[AFQMC on the volume (against r2SCAN)] rock-salt lithium chloride (Fm-3m): AFQMC volume correction = -2.4 %
[AFQMC on the volume (against r2SCAN+rVV10)] dipotassium pentafluoroaluminate (K2AlF5) (P4/mmm): AFQMC volume correction = 2.4 %